[r²SCAN] triclinic V₆O₁₁ [P1̄]: average screening contribution to the O 1s shift = 0.27 eV
[r²SCAN] triclinic Cd₃K₂Cs₂O₅ [P1̄], element: O: average screening contribution to the O 1s shift = 0.94 eV